r2SCAN+rVV10 run on otherwise clean Si (001)-2×1 surface with +1.5% in-plane lattice strain, reaction SiH3* → SiH2* + H* (decomposition of an adsorbed fragment; the group's H moves to a surface Si atom that is three or more bonds from its site, and its Si atom bonds to a surface Si atom that is two bonds from its site) at the two atoms of one dimer (Si-SiH3 and Si-H), cell cross-section 2.44 nm² parallel to the surface (remark: this method missed its lab check on barriers; a bare dimer is flat rather than buckled in some state; a lower path may exist; a spin crossing wasn't calculated; on this stretched face a flat dimer may be lower) finished: activation energy = 0.88 eV, activation energy for the back reaction = 1.61 eV
rev-vdW-DF2//r2SCAN+rVV10 run on β-Si3N4(0001) with NH2 and NH coverages of 6.0 and 6.0 nm⁻², etch step (*N)2(*NH)SiF + H2O(g) → (*N)2SiF(OH)···*NH2 (H2O adding across the Si-N back bond (to *NH); biaxially strained by +2%), computational cell spanning 1.56 nm² in the surface plane (remark: r2SCAN+rVV10 missed its lab check on barriers) finished: intrinsic activation barrier (referenced to the adsorbed reactants) = 1.51 eV, transition state energy ETS referenced to the free reactants = 1.11 eV, energy barrier for the reverse reaction = 0.58 eV